According to r2SCAN, AgBaNaSiO$_4$ in P$\bar{4}$2c has a volume of 14 Å³/atom.
At the r2SCAN+U+rVV10 level, AlNi$_4$Mg$_{12}$Ca$_2$LiO$_{20}$ in Cm shows a shear modulus of 120 GPa and a Young's modulus of 292 GPa.